{"formula": "PtCoTl2F6", "sg": "P4/mmm", "xc": "r2SCAN+U", "density [g/cc]": 8.33, "signed distance to the hull of all other phases (positive above) [meV/atom]": 172}
{"formula": "VOF", "sg": "Cm", "xc": "r2SCAN+U", "density [g/cc]": 4.33, "signed distance to the hull of all other phases (positive above) [meV/atom]": 10, "experiment": "VOF (rutile, P42/mnm): density 4.46 g/cm³ (directly observed density)"}
{"formula": "Ta3HfYbGe4", "sg": "P-1", "case": "spin polarization neglected", "xc": "r²SCAN", "density [g/cc]": 12.35, "E_coh per atom [eV atom⁻¹]": 5.92, "N(EF) [per eV per atom]": 0.504}
{"formula": "Li7AlSi2", "sg": "R-3m", "xc": "GGA-PBE", "density [g/cc]": 1.50, "signed distance to the hull of all other phases (positive above) [meV/atom]": 8, "E_coh per atom [eV atom⁻¹]": 2.62, "N(EF) [per eV per atom]": 0.14}